Simulation summary

r²SCAN predicts that the orthorhombic O5Ta2 (010) surface [Cmmm] (6.4 Å film) has an ionization energy of 5.85 eV. PBEsol predicts that a 2D sheet of Ga4SSeTe2 (remark: doubtful) has an ionization energy of 4.90 eV. vdW-DF-cx predicts that the tetragonal Pb2STe (110) surface [P4/mmm] (12.6 Å film) has an ionization energy of 4.68 eV. r²SCAN predicts that Si substituting for B in a sheet of BN (1 in 16) (remark: doubtful) has an ionization energy of 4.73 eV. PBEsol predicts that the monoclinic AsGaIn2P2 (010) surface [Cc] (18.5 Å film) has an ionization energy of 5.11 eV. r2SCAN+D3(BJ) gives the trigonal Cu2GaO4Sc (11-20) surface [P-3m1] (6.2 Å film) an ionization energy of 4.47 eV. PBE predicts that a (001)-oriented surface of karrooite (MgO5Ti2) [Cmcm] (5.0 Å film) has an ionization energy of 5.99 eV. LDA predicts that a sheet of Sc2SeTe2 [R-3m] (1 layer) has an ionization energy of 5.31 eV.